Computed values

RuAl (space group Pm-3m), dissolved Pd, rich limits set by the pure elements or spontaneous vacancies, ignoring other compounds by optB86b-vdW on r2SCAN geometries (remark: the same calculation in r2SCAN missed its lab check) -> equilibrium activation energy Q for diffusion via Ru vacancies in the Ru-rich limit, measured from its lowest-energy site 3.84 eV, Al-rich equilibrium activation enthalpy of diffusion via V_Ru, with its most stable site as the zero of energy 2.59 eV